Calculated properties

HSE06 run on Cl adsorbed on free-standing single-layer SnO (remark: the defect holds the carrier little better than the perfect sheet does; an unsure charge correction; such values missed their lab check) finished: double acceptor level (1−/2−) above E_v = 4.44 eV, double acceptor level (1−/2−) below E_c = -0.45 eV, Fermi-level position of the -1/-2 charge-state transition, with the vacuum level as zero = -1.66 eV
G₀W₀@r2SCAN + r2SCAN relaxation energies run on Si2CN4 (Aea2), Mg on C's site (remark: the host's gap may be too narrow; not converged with the cell's size; not checked against measurements) finished: double donor level (2+/1+) above E_v = 2.84 eV, double acceptor level (1−/2−) above E_v = 3.87 eV